Computed values

formula & symmetry & case & theory & remark & result \\
\hline
CH$_3$CHCH(a) → CH$_3$CCH(a) + H(a) on the Ru(10-15) facet & - & - & rev-vdW-DF2 & this method missed its lab check & energy barrier for the surface reaction from the adsorbed initial state 0.14 eV \\
amorphous InGaZnO$_4$ with a low mass density of 4.75 g cm⁻³ & - & In atom (neighbours O at 2.02, 2.12 and 2.14 Å; H at 1.75 Å; nearest metal Zn at 2.97 Å; 1.75 Å from the defect) at an O vacancy holding one H (charge +1; as H on metal; the missing O was bonded to 2 In and 1 Zn; nearest metals In at 2.1 Å, Zn at 2.5 Å, In at 2.6 Å, Zn at 2.9 Å and Zn at 3.7 Å) & LAK ΔSCF on r2SCAN geometries & not checked against measurements; a learned potential made the glass; without the cell's charged background, about 0.2 eV higher per unit of positive charge & In 3d core-level binding energy shift relative to the In average in the defect-free film 0.51 eV \\
surface reaction between Al(CH$_3$)$_3$* and MoF$_6$* giving Al(CH$_3$)$_3$F* and MoF$_5$* on molybdenum (110) & - & - & harmonic transition-state theory on r2SCAN+rVV10//rev-vdW-DF2 & the same calculation in rev-vdW-DF2 missed its lab check on barriers; an adsorbed state has a lower form, perhaps behind a barrier; only an estimate, as no saddle converged & log10 of the forward rate constant in site⁻¹ s⁻¹ at 200 °C and unit coverages 13.0; log10 of the forward rate constant in site⁻¹ s⁻¹ at 300 °C and unit coverages 13.1; log10 of the forward rate constant in site⁻¹ s⁻¹ at 400 °C and unit coverages 13.1 \\
TaN (tantalum mononitride) & P-6m2, hexagonal & WC-type structure, in biaxial tension in (0001), equal strains in the plane, free along its normal & DFT (r2SCAN) & past the first instability in r2SCAN & ε$_{zz}$ at ε$_{xx}$ = ε$_{yy}$ = 16% -3.5 %; ε$_{zz}$ at ε$_{xx}$ = ε$_{yy}$ = 18% -3.8 %; ε$_{zz}$ at ε$_{xx}$ = ε$_{yy}$ = 20% -4.0 %; ε$_{zz}$ at ε$_{xx}$ = ε$_{yy}$ = 22% -4.3 %; ε$_{zz}$ at ε$_{xx}$ = ε$_{yy}$ = 24% -4.6 %; ε$_{zz}$ at ε$_{xx}$ = ε$_{yy}$ = 26% -4.9 % \\
OsAl & Pm-3m, cubic & Os$_{\mathrm{Al}}$ center & r2SCAN + defect scattering theory & not checked against measurements; spin-orbit coupling would change it; it's magnetic in only some functionals & residual resistivity per atomic percent in the dilute limit 5.78 μΩ cm per at.% \\
gas-phase dissociative ionization e⁻ + GeMe3(NEt2) → GeMe2(NEt2) + CH3⁺ + 2 e⁻ & - & - & r2SCAN-D4//ωB97X-D3(BJ) & not checked against measurements & 0 K thermochemical threshold energy 13.10 eV \\
amorphous Al$_2$O$_3$ surface bearing 7.2 OH groups per nm² & - & MoCl5 adsorbed on a full inhibitor layer of benzenethiol (bound by PhSH + OH* → C6H5S* + H2O; 2.7 per nm²), 1.11 nm² cell & optB88-vdW//r2SCAN+rVV10 & not checked against measurements; one patch of a glass that a learned potential made; the slab has a lower form & non-dissociative adsorption energy (negative if bound) -1.79 eV \\
ferroelectric Pca2_1 Hf$_{0.5}$Zr$_{0.5}$O$_2$(111) film sandwiched between Ru(0001) electrodes under short-circuit conditions & - & 6 cation planes thick, ordered alloy, hcp Ru strained to fit the film, abrupt single-domain model, polarization counted from cubic fluorite, with 1/2 O added and 1/2 H added for each outermost cation at its top interface, polarized away from the top interface & PBEsol on r2SCAN+rVV10 geometries & not checked against measurements & change in conduction band offset at the top electrode relative to the stoichiometric interface 0.45 eV \\